DFT results

Lu₃AlO₆ (Cmc2₁) | r²SCAN (remark: signs depend on the cell's orientation) | e15: 0.41 C m⁻² | e24: 0.24 C m⁻² | e31: -0.06 C m⁻² | e32: -0.36 C m⁻² | e33: 0.45 C m⁻²
Ba₂WO₃F₄ (Cc) | r²SCAN (remark: signs depend on the cell's orientation) | e11: 0.14 C m⁻² | e12: 0.16 C m⁻² | e13: -0.34 C m⁻² | e15: 0.26 C m⁻² | e24: 0.01 C m⁻² | e26: -0.07 C m⁻²
BiGaTe (Pm) | r2SCAN+rVV10 and r2SCAN (remark: signs depend on the cell's orientation) | e11: -0.06 C m⁻² | e12: 0.10 C m⁻² | e13: 0.01 C m⁻² | e15: 0.07 C m⁻² | e24: 0.13 C m⁻² | e26: 0.06 C m⁻²
LaSi₃N₅ (P2₁2₁2₁) | r²SCAN (remark: signs depend on the cell's orientation) | e14: 0.50 C m⁻² | e25: 0.37 C m⁻² | e36: 0.27 C m⁻²
ordered In₀.₂₅Al₀.₇₅As (P4̄3m) | r²SCAN (remark: signs depend on the cell's orientation) | e14: -0.06 C m⁻²
BeCdGe2As4 (I-4) | r²SCAN (remark: signs depend on the cell's orientation) | e14: 0.08 C m⁻² | e15: 0.02 C m⁻² | e31: 0.05 C m⁻² | e36: 0.17 C m⁻²
CuCo₄AlSe₈ (F4̄3m) | r²SCAN (remark: signs depend on the cell's orientation) | e14: 0.08 C m⁻²
Y₂Cu₂O₅ (Pna2₁) | r2SCAN and HSE06 (remark: signs depend on the cell's orientation) | e15: 0.00 C m⁻² | e24: -0.01 C m⁻² | e31: 0.15 C m⁻² | e32: 0.08 C m⁻² | e33: 0.08 C m⁻²
ordered ZrSe₁.₅S₁.₅ (Pm) | r2SCAN+rVV10 and r2SCAN (remark: signs depend on the cell's orientation) | e31: 0.02 C m⁻² | e32: 0.02 C m⁻² | e33: 0.04 C m⁻² | e35: 0.00 C m⁻²
TeSe (P1) | r2SCAN+rVV10 and r2SCAN (remark: signs depend on the cell's orientation) | e31: 0.13 C m⁻² | e32: -0.15 C m⁻² | e33: 0.00 C m⁻² | e34: 0.20 C m⁻² | e35: -0.23 C m⁻² | e36: -0.18 C m⁻²
ordered Mg₀.₂Cd₀.₈O (I4̄) | r²SCAN (remark: signs depend on the cell's orientation) | e14: 0.72 C m⁻² | e15: 0.53 C m⁻² | e31: 0.52 C m⁻² | e36: 0.69 C m⁻²
SrBi2Nb2O9 (Cmc21) | r²SCAN (remark: signs depend on the cell's orientation) | e15: 1.60 C m⁻² | e24: 4.74 C m⁻² | e31: 1.04 C m⁻² | e32: 2.87 C m⁻² | e33: 4.82 C m⁻²